Compound	Symmetry	Case	Theory	Remark	Result
CuPt₇	#225	Fe-for-Pt substitution (Fe_Pt) (next to 12 Pt), 1 of 28 replaced	r2SCAN	doubtful	total spin moment per cell 4.84 μ_B
inverse perovskite InTi₃N	-	O-for-N substitution (O_N), 1 of 8 replaced	LDA	-	calculated E_gap (HOMO-LUMO) 0.000 eV
BiCuSr(112̄0) slab	#187	4.5 Å thick layer	r2SCAN+rVV10+SOC	doubtful: it includes the strain energy of another functional's geometry	E_surf 0.8 J/m^2
Bi₂PtSr₆(101̄0) slab	#189	7.6 Å thick layer	optPBE-vdW	-	density of electronic states g(E) within roughly 0.2 eV on either side of the Fermi level 0.669 states/eV per atom